Calculated properties

r2SCAN-D4//ωB97X-D3(BJ) run on gaseous MoCl5(thf)⁻, triplet, anion of: pentachloro(tetrahydrofuran)molybdenum (remark: the singlet is spin-contaminated, so the true gap is probably about twice this) finished: electronic energy of the singlet relative to the triplet = 0.38 eV
PBE0-D3(BJ)//ωB97X-D3(BJ) run on gaseous Co(EtCp)F⁺, triplet, cation of: (ethylcyclopentadienyl)fluorocobalt (remark: a ground state's spin is unsure) finished: electronic energy of the singlet relative to the triplet = 0.16 eV, electronic energy of the quintet relative to the triplet = 0.15 eV